Calculated properties

interstitial F in amorphous Ga-Zn oxide (Ga:Zn = 1:1), at a site where it rests at charge -1 as a fluoride ion, with F bonded to Ga at 1.88 Å, Zn at 2.15 Å, Fermi level at the conduction band minimum, against ½F2; HSE06 (relaxed in HSE06) (remark: a learned potential made the glass; not checked against measurements; one site in one model); charged-state formation energy (q = -1) -3.84 eV
Ti(CH3)2Cp2 adsorbed on Al-terminated Al3Ti(110) precovered with 2.7 CH3CH(CH2)CH3 per nm², cell cross-section 1.87 nm^2; rev-vdW-DF2 (remark: the program warned about an electronic state; an adsorbed state may be short-lived; it may split as it lands); smallest bond length between C of the adsorbate and Al of the surface 2.10 angstrom; max. Ti-C bond length (adsorbate) 2.42 angstrom; maximum C-C bond length within the adsorbate 1.42 angstrom
elementary step Al(CH3)2Cl2* + RuCl3* → Ru(CH3)Cl3* + Al(CH3)Cl2* on Al-terminated RuAl(100); harmonic transition-state theory on r²SCAN+rVV10//rev-vdW-DF2 (remark: the same calculation in rev-vdW-DF2 missed its lab check on barriers; a bond is so stretched that an adsorbate may be little more than its pieces; the barrier may be far too high, as the path may not begin at the reactant's lowest pose; only an estimate, as no saddle converged); log10(k<sub>f</sub>/s⁻¹) at 200 °C, per site at unit coverages 2.2; log10(k<sub>f</sub>/s⁻¹) at 300 °C, per site at unit coverages 4.0; log10(k<sub>f</sub>/s⁻¹) at 400 °C, per site at unit coverages 5.2
the reaction Ta(CH3)(NH)Cl2* → Ta(CH3)NCl2* + H* on N-terminated ε-TaN(10-11); r²SCAN+rVV10//rev-vdW-DF2 (remark: this method puts whole depositions too far uphill); reaction energy E<sub>rxn</sub>, non-interacting separate adsorbates -0.75 eV
SiF⁺ + I + 2e⁻ channel in electron ionization of gaseous SiFI; ωB97M-V//ωB97X-D3(BJ) (remark: not checked against measurements); thermodynamic energy threshold E<sub>thr</sub> at 0 K 10.24 eV
reaction H<sub>2</sub>O + SiF<sub>3</sub>(SiH<sub>2</sub>OH) → SiHF<sub>3</sub> + SiH<sub>2</sub>(OH)<sub>2</sub> in aqueous solution, purely implicit solvation in pure water, undissociated molecules at 1 M; ωB97M-V/C-PCM//B3LYP-D4 (remark: checked against only a few measurements); Δ<sub>r</sub>G(25 °C) -132.9 kJ/mol
surface ring cyclo[C(CH)CCHCHCH] on Si-terminated IrSi(011) (in the setting with b < a < c); r²SCAN+rVV10//rev-vdW-DF2 (remark: the same calculation in rev-vdW-DF2 missed its lab check); ΔE<sub>f</sub> [CH<sub>4</sub>(g)/H<sub>2</sub>(g) reference] 7.49 eV
the gas-phase ion-pair formation e⁻ + InCl2(PH3) → InCl(PH3)⁺ + Cl⁻ + e⁻; r²SCAN-D4//ωB97X-D3(BJ) (remark: not checked against measurements); thermodynamic energy threshold E<sub>thr</sub> at 0 K 6.88 eV
AlN(0001), with NH2 on three in four of the top Al atoms and NH3 on the rest, reaction NH2* + Hacac → acac* + NH3 (Hacac = acetylacetone (enol)), 1.00 nm² cell; HSE06-D3(BJ)//r²SCAN+rVV10 (remark: r2SCAN+rVV10 missed its lab check on barriers; from a constrained structure, not a true saddle; the polar slab has an unscreened field); activation barrier from the adsorbed state 3.78 eV; ΔE‡ relative to the separated reactants 3.20 eV
β-Si3N4(0001) with 6.0 NH2 and 6.0 NH per nm², reaction N-H* + SiMe3(NEt2) → N-SiMe3* + HNEt2 (first ligand exchange), 1.50 nm² cell; ωB97M-V//r²SCAN+rVV10 with a CCSD(T) cluster correction (remark: not checked against measurements); adsorption energy of the reactant before it reacts (negative values mean binding) -0.68 eV; energy change on going from the separated reactants to the separated products -0.45 eV
one Mn atom on free-standing monolayer h-BN with a single N vacancy; RPBE on r²SCAN+rVV10 geometries (remark: the same calculation in r2SCAN+rVV10 missed its lab check; the top is a crossing of two electronic states); ΔE<sub>TS</sub> for atom permeation, referenced to the gas-phase atom 0.36 eV; energy at the top of the pass-through path measured from the adatom state on the pristine monolayer 0.29 eV
clean wurtzite ZnO(10-10) surface, reaction ZnCl2(py)2* + 2 H* (on O) → Zn vacancy holding 2 H + ZnCl2(py)2(g) (py = pyridine) at a top Zn atom (originally bonded to 3 O), 1.34 nm^2 surface supercell; rev-vdW-DF2//r²SCAN+rVV10 (remark: not checked against measurements; a state may be metastable); etch product desorption energy 2.76 eV
gaseous InEt, name: ethylindium; CCSD(T)//ωB97X-D3(BJ) (remark: not checked against measurements); ionization energy without geometry relaxation 7.28 eV; adiabatic ionisation energy 7.00 eV; vertical electron affinity (VEA) 0.15 eV
pseudomorphic zinc on palladium (111); r²SCAN+rVV10 (remark: this method missed its lab check on wetting; the slab's magnetism may be an artefact); energy change per atom on transferring metal from its unstrained bulk to monolayer 1 (negative when it wets) -0.76 eV; change in surface energy on adding the first monolayer, relative to the bulk metal -1.85 J/m^2; −E<sub>ads</sub> per atom for the first monolayer, relative to free atoms (positive = bound) 2.44 eV
gas-phase dissociative ionization e⁻ + GaCl(OMe) → Ga(OMe)⁺ + Cl + 2 e⁻; B2GP-PLYP-D3(BJ)//ωB97X-D3(BJ) (remark: not checked against measurements); thermodynamic energy threshold E<sub>thr</sub> at 0 K 11.18 eV
intermediate in the aqueous cleavage of the Si-O bond of Si(OH)3-OH by acid hydrolysis with H3O⁺, 3 further explicit waters, etchant at 1 mol/L, associative path; at this point: adduct; B3LYP-D4/C-PCM; Si(central)–O(leaving) bond length 1.853 angstrom
Si, hydrogen–vacancy defect pair (H<sub>i</sub>–V<sub>Si</sub>), charge 0, Cs symmetry, local vibrational mode: the 2nd highest of 3, a bend or wag of H across its bond to Si; RPBE at r²SCAN's lattice; vibrational wavenumber in the harmonic approximation using a cell with 64 sites and a single k point 582 cm-1
AlAs, oxygen interstitial defect, charge -2, defect conc. 1E20 cm-3, w/o free-carrier scattering; r²SCAN + T-matrix and Boltzmann transport (remark: this method missed its lab check on dopants that give free carriers; the defect's scattering is probably a little low); κ<sub>L</sub> (300 K, massless defect, IFC perturbation only) 34.8 W/(m·K)
α-Al<sub>2</sub>O<sub>3</sub> [R-3c], iron at the aluminum position, charge +2, spin 3/2, about C3 symmetry, nucleus: Al with 6 O at 1.82 to 2.03 Å, 2.68 Å from the atom with the most spin; r²SCAN on HSE06 geometries (remark: the isotropic part lacks core polarization); isotropic ²⁷Al HFCC 1.63 MHz; ²⁷Al dipolar hyperfine coupling b (A<sub>∥</sub> = a<sub>iso</sub> + 2b) 1.03 MHz
aqueous-phase ligand substitution step [Ni(H<sub>2</sub>O)<sub>6</sub>]²⁺ + C<sub>3</sub>H<sub>4</sub>N<sub>2</sub> ⇄ [Ni(C<sub>3</sub>H<sub>4</sub>N<sub>2</sub>)(H<sub>2</sub>O)<sub>5</sub>]²⁺ + H<sub>2</sub>O, ligand, in any protonation state: imidazole; PBE0-D3(BJ)/SMD//B3LYP-D4 with no outer waters (remark: the same calculation in ωB97M-V/SMD missed its lab check; the method's mean absolute error on like measurements is 8.8 log units); log10 of the stability constant at 25 °C 6.1
the aqueous cleavage of the Si-O bond of Si(OH)3-OSn(OH)3 (a cluster model of a silicate of Sn) by H3PO4, 3 further explicit waters, etchant at 1 mol/L, associative path; ωB97M-V/C-PCM//B3LYP-D4 (remark: this method missed its lab check; in ωB97M-V/SMD it lies below a neighboring minimum, so is no barrier from that side; includes the metal's uptake of water; the metal may hold too few waters; forms with a further bridge, which can be much lower, were left out); ΔG‡ for H transfer via TS3 measured from the separated reactants at 25 °C 7.6 kJ/mol; G<sub>rel</sub> of the 4th TS (H transfer, 25 °C, zero at separated reactants) 4.4 kJ/mol; Gibbs free energy at 25 °C of the fifth transition structure (breaking Si–O bond) referenced to the infinitely separated reactants -1.9 kJ/mol
amorphous Ta<sub>2</sub>O<sub>5</sub> surface with an OH density of 4.7 nm⁻², reaction O-H* + Ru(tmm)(CO)3 → O-Ru(CO)3(tmm·H)* (Ru(tmm)(CO)3 = tricarbonyl(trimethylenemethane)ruthenium), surface cell area 1.27 nm², p = 10 Pa; transition-state theory on rev-vdW-DF2//r²SCAN+rVV10 (remark: this method missed its lab check on sticking probabilities; a lower path may exist; one patch of a glass that a learned potential made; the slab has a lower form); Arrhenius parameter E<sub>a</sub> for the rate constant from the adsorbed state at 250 °C 0.96 eV; log10 of the rate constant from the adsorbed state in s⁻¹ at 250 °C 3.7; lg(k<sub>rev</sub>/s⁻¹), T = 250 °C 5.0; log10(r<sub>fwd</sub> / s⁻¹) per site at 250 °C, reverse reaction neglected -3.5
Si(OEt)4 adsorbed on α-cristobalite SiO2(101) with 2.4 OSiMe3 and 2.4 OH per nm², associative (non-dissociative) adsorption at 0.61 nm⁻²; RPBE-D3//r²SCAN+rVV10 (remark: not checked against measurements; one of several forms of this termination); binding energy to the surface (negative if bound) -0.78 eV
YPdGa<sub>2</sub> [Cmcm], after r2SCAN structural relaxation, unit cell with a < c < b; r²SCAN + spin-orbit coupling + Boltzmann transport with a constant relaxation time (remark: the same calculation in r2SCAN missed its lab check on Hall coefficients for a constant mean free path); ordinary Hall coefficient for B ∥ a and ω<sub>cτ</sub> ≪ 1 at 295 K (R<sub>H</sub> < 0 for electrons) 2.75 ×10⁻¹⁰ m³/C; ordinary low-field Hall coefficient R<sub>H</sub> for B ∥ b at 295 K (negative for electrons) 6.66 ×10⁻¹⁰ m³/C; weak-field ordinary Hall constant at 295 K for a c-axis field (positive if hole-like) 4.64 ×10⁻¹⁰ m³/C; low-field ordinary Hall constant at 295 K, averaged over field directions (positive if hole-like) 4.68 ×10⁻¹⁰ m³/C
the reaction CHCHCHCHCC* → CCHCHCHCC* + H* on Si-terminated tetragonal WSi2(112); rev-vdW-DF2 (remark: the surface itself rearranges); r(C···H) of the scissile bond in the transition structure 1.72 angstrom; magnitude of the imaginary frequency at the transition state in the rigid-slab approximation 805 cm-1; net Bader charge of the adsorbate at the transition state -3.75 e; E<sub>ZPE</sub>(TS) − E<sub>ZPE</sub>(IS) -0.20 eV
one Cu interstitial in porous carbon-doped oxide (SiCOH) with a methyl-to-Si ratio of 2/3, q = +1, average of the lowest-energy sites of the cells; r2SCAN meta-GGA (remark: this method missed its lab check; the glass is a bond-switching model); d<sub>min</sub>(Cu–X), X = any neighbouring atom 1.87 angstrom
Pd<sub>2</sub>Si [P-62m], fluorine diffusing interstitially; PBEsol on rescaled r²SCAN geometries (remark: not checked against measurements); diffusion barrier along [001] without ZPE correction 1.29 eV; migration energy E<sub>m</sub> along [001] including r2SCAN ZPE 1.29 eV
gaseous tin tetraiodide (SnI4), Sn atom (bonded to 4 I), molecule in vacuo; HSE06 ΔSCF on r²SCAN+rVV10 geometries; core-level Sn 3d5/2 binding-energy shift (relative to Sn bonded to 4 C in gaseous SnMe4) 2.65 eV
BuNH2 adsorbed on Ru(0001), with a full layer of H in fcc hollows, associative (non-dissociative) adsorption at 0.99 nm⁻²; r²SCAN+rVV10; shortest N_ads–Ru_surf bond distance 2.41 angstrom; largest change in C–N bond distance upon adsorption 0.018 angstrom
reaction Ge(OH)<sub>3</sub>-GeH<sub>3</sub> + OH⁻ (Ge-Ge cleavage, aqueous, Ge cluster model), 1 M etchant, 3 more waters treated explicitly, associative channel; r²SCAN-D4/SMD//B3LYP-D4 (remark: this method missed its lab check); free energy of the pre-reaction complex with respect to the isolated reactants at 25 °C 2.2 kJ/mol; ΔG<sub>TS1</sub> relative to the sum of the isolated reactants (Ge–O bond making, T = 25 °C) 27.8 kJ/mol; free-energy difference at 25 °C (first intermediate, an adduct, minus separated reactants) 8.3 kJ/mol; relative Gibbs energy of TS2 (Ge-Ge cleavage, 25 °C, separated reactants = 0) 61.3 kJ/mol; Gibbs free energy of the second intermediate (bond cleaved, new group on the central atom) relative to the separated reactants at 25 °C 52.0 kJ/mol; ΔG‡ for H transfer via TS3 measured from the separated reactants at 25 °C 60.7 kJ/mol
gallium zinc oxide (amorphous, 2 Ga per 1 Zn), O atom (neighbours Ga at 1.89 Å (which has 4 O), Ga at 1.91 Å (4 O), Ga at 1.96 Å (4 O); 1.65 Å from the defect) at an O vacancy (charge +1; the missing O was bonded to 3 Ga; nearest metals Ga at 1.6 Å, Ga at 1.8 Å, Ga at 1.9 Å, Ga at 3.3 Å and Zn at 3.5 Å); r2SCAN meta-GGA (remark: a learned potential made the glass; it may ionize in a larger cell; this form is never the stable one in HSE06); local s spin magnetization inside the PAW sphere 0.015 electrons; p spin population ρ<sub>p</sub> inside the atom's PAW sphere 0.043 electrons
melt-quenched amorphous InGaZnO<sub>4</sub> (quench rate 270 K/ps), O atom (bonded to 1 In, 1 Ga and 1 Zn; 3.44 Å from the defect) at an O vacancy (charge +2; the missing O was bonded to 1 In, 2 Ga and 1 Zn; nearest metals Ga at 2.1 Å, In at 2.2 Å, Ga at 2.3 Å, Zn at 2.4 Å and Ga at 3.6 Å); r2SCAN meta-GGA (remark: such values missed their lab check; a learned potential made the glass); electric quadrupole coupling constant C_Q of the O-17 nucleus 4.96 MHz; EFG tensor asymmetry 0.21